At the PBE+D3 level, a sheet of GaS (two layers, parallel, S over S) shows an ionization energy of 6.1 eV.

At the HSEsol level, a two-dimensional (2D) nanosheet of SSeSn (remark: doubtful) shows an ionization energy of 6.9 eV.

According to LAK, a two-dimensional (2D) nanosheet of ordered In$_{0.5}$Ga$_{0.5}$S (two layers, turned 180°, S over a hollow) (remark: doubtful) has an ionization energy of 6.7 eV.

At the LDA+SOC level, a two-dimensional (2D) nanosheet of SSeW (remark: doubtful) shows an ionization energy of 5.8 eV.

At the r2SCAN+rVV10 level, a two-dimensional (2D) nanosheet of ordered InSe$_{0.5}$S$_{0.5}$ (two layers, turned 180°, Se over a hollow) (remark: doubtful) shows an ionization energy of 6.3 eV.

At the HSE06@PBE level, a sheet of BiSbTe3 (remark: doubtful) shows an ionization energy of 5.3 eV.

According to PBE+D3(BJ), a sheet of BiSbSe3 (two layers, turned 180°, Se over Se) (remark: doubtful) has an ionization energy of 5.5 eV.

At the HSE level, a two-dimensional (2D) nanosheet of Bi$_{2}$SeTe$_{2}$ (two layers, parallel, Te over Se) shows an ionization energy of 5.3 eV.

According to optB86b-vdW, a two-dimensional (2D) nanosheet of SeTeW (two layers, parallel, Te over Se) (remark: doubtful) has an ionization energy of 5.5 eV.

At the r2SCAN+rVV10 level, a sheet of Ga2SeS (remark: doubtful) shows an ionization energy of 6.3 eV.